Simulation summary

Task: estimate the PET-OMat-S+D3(BJ) (machine-learned potential) result for In5GaP6 (P-4m2) (+2% uniaxial strain along [001], other dimensions held).
Answer: energy relative to the unstrained cell 2.903 meV/atom and uniaxial stress, positive in tension 1.885 GPa